compound & system & method & remark & result \\
\hline
gas-phase reaction Al(CH3CH(CH2)CH3)F2 → Al(CH3)F2 + CH3CHCH2 & - & r²SCAN+rVV10//PBE0-D3(BJ) & the same calculation in ωB97M-V missed its lab check on main-group barriers & activation enthalpy at 298 K (one step) 127.7 kJ/mol \\
gas-phase reaction WF6 + SiH4 → WHF5 + SiH3F & - & r²SCAN-D4//PBE0-D3(BJ) & not checked against measurements & activation enthalpy at 298 K (one step, from separated reactants) 105.0 kJ/mol \\
gas-phase reaction Te(OiPr)2 + H2O → Te(OH)(OiPr) + iPrOH & - & CCSD(T)//PBE0-D3(BJ) & not checked against measurements; the barrier from the reactants' complex may be much higher & activation enthalpy at 298 K (one step, from separated reactants) 64.0 kJ/mol \\
gas-phase reaction Hf(MeCp)2Me(OMe) + NH3 → Hf(MeCp)Me(NH2)(OMe) + MeCpH & - & r²SCAN-D4//PBE0-D3(BJ) & not checked against measurements; the barrier from the reactants' complex may be much higher & activation enthalpy at 298 K (one step, from separated reactants) 111.5 kJ/mol \\
gas-phase reaction SiH3(NEt2) + H2O → SiH3(OH) + HNEt2 & - & ωB97M-V//PBE0-D3(BJ) & not checked against measurements; the barrier from the reactants' complex may be much higher & activation enthalpy at 298 K (one step, from separated reactants) 62.5 kJ/mol; Gibbs energy of activation at 298 K and 1 bar (one step, from separated reactants) 113 kJ/mol; Gibbs energy of activation at 500 K and 1 bar (one step, from separated reactants) 147 kJ/mol; Gibbs energy of activation at 700 K and 1 bar (one step, from separated reactants) 180 kJ/mol \\
gas-phase reaction SiBr2I2 → SiBr2 + I2 & - & r²SCAN+rVV10//PBE0-D3(BJ) & the same calculation in ωB97M-V missed its lab check on main-group barriers; the saddle lies below the separated products & activation enthalpy at 298 K (one step) 271.8 kJ/mol \\
the gas-phase reaction SeH(SH) → Se + H2S & - & CCSD(T)//PBE0-D3(BJ) & not checked against measurements; the saddle lies below the separated products; the products need a change of spin & activation enthalpy at 298 K (one step) 159.5 kJ/mol \\
the gas-phase ligand exchange WF6 + Al(CH3)3 → W(CH3)F5 + Al(CH3)2F & - & PBE0-D3(BJ)//ωB97X-D3(BJ) & not checked against measurements & activation enthalpy at 298 K (from separated reactants, singlet path) 18.5 kJ/mol \\
protonolysis reaction TiCl$_4$ + HN(CH$_3$)$_2$ → Ti(N(CH$_3$)$_2$)Cl$_3$ + HCl in the gas phase & - & CCSD(T)//ωB97X-D3(BJ) & the same calculation in ωB97M-V missed its lab check on activation energies; its basis overbinds saddles with such heavy atoms, so the barrier is probably too low & activation enthalpy at 298 K (from separated reactants, singlet path) 44.7 kJ/mol \\
gas-phase reaction Al(CH3CH(CH3)O)(C2H5)2 → AlH(CH3CH(CH3)O)(C2H5) + C2H4 & - & PBE0-D3(BJ) & the same calculation in ωB97M-V missed its lab check on main-group barriers & activation enthalpy at 298 K (one step) 143.0 kJ/mol; activation entropy at 298 K and 1 bar (one step) -18 J/(mol K) \\
gas-phase reaction Al(CH3CH(CH2)CH3)2(iPr-amd) → Al(CH3CH(CH2)CH3)(iPr-amd)(CH3) + CH3CHCH2 & iPr-amd: N,N'-diisopropylacetamidinate & r²SCAN-D4//PBE0-D3(BJ) & the same calculation in ωB97M-V missed its lab check on main-group barriers & activation enthalpy at 298 K (one step) 214.1 kJ/mol \\
gas-phase reaction MoHF4 → MoF3 + HF & - & r²SCAN-D4//PBE0-D3(BJ) & not checked against measurements; the products need a change of spin & activation enthalpy at 298 K (one step) 161.0 kJ/mol \\